orthorhombic RhHoO3(301)
functional: r2SCAN
remark: may be polar
specific surface energy: 2.0 J m-2

Ni5AsTe2 (space group I4/mmm)
functional: r2SCAN+rVV10
calculated energy band gap: 0.0 eV

Ba5In2O2 (space group C2/m), (010) surface
functional: r2SCAN
remark: on (010), with the saddle 0.03 eV below the gas
Ea(NH3(g) dissociative adsorption, r2SCAN): 0.00 eV

holmium aluminum nitride Ho3AlN (space group Pm-3m), (110) face
functional: r2SCAN
work function: 2.7 eV

olivine-type Mg2SiSe4
functional: r2SCAN+rVV10
bulk modulus K: 51 GPa

intermetallic Ti2NbPd(111) (space group Fm-3m)
functional: r2SCAN
work function: 4.2 eV

thortveitite-type Y2Si2O7
functional: r2SCAN0
calculated Eg (direct): 7.70 eV
crystal density: 4.06 g/cc
E_hull (compound itself excluded from the hull): -25 meV per atom
measured: density 4.02 g/cm³ (β, theoretical (X-ray) density)

LaSbS3 (space group P2_1/c)
functional: r2SCAN
crystal density: 4.93 g/cc
E_hull (compound itself excluded from the hull): 41 meV per atom
cohesion energy: 4.44 eV per atom

lutetium manganese gallium carbide LuMn2Ga2C (space group P4/mmm)
functional: r2SCAN
equilibrium crystal shape (ECS) elongation: 1
flatness of the Wulff polyhedron: 1.2
energy of formation of a 5 nm nanocrystal: -0.179 eV per atom
Wulff shape sphericity Ψ: 0.95

tantalum tungsten telluride TaWTe4 (space group Pmn2_1)
functional: r2SCAN+D4
bulk modulus K: 46 GPa

Ga24Ge5O48C(10-1) (space group P2/m)
functional: r2SCAN
specific surface energy: 1.1 J m-2

Ti3NiN (space group Cmcm)
functional: r2SCAN
mean atomic volume: 13 A^3/atom